Computed values

Task: estimate the rev-vdW-DF2 result for Rh(hfac)(CO)2 adsorbed on Rh(111) precovered with 0.6 hfac per nm² (1.57 nm² cell, hfac: hexafluoroacetylacetonate).
Answer: longest C–C bond in the adsorbed species 1.55 Å and maximum C-F bond length within the adsorbate 1.36 Å

Task: estimate the rev-vdW-DF2 result for Co(EtCp)2 adsorbed on Si-terminated CoSi2(111) precovered with 4.0 CH3 per nm² (1.49 nm² cell) (remark: includes a transfer of charge that depends on the cell, and is probably overstated).
Answer: longest C–C bond in the adsorbed species 1.53 Å and maximum Co-C bond length within the adsorbate 2.07 Å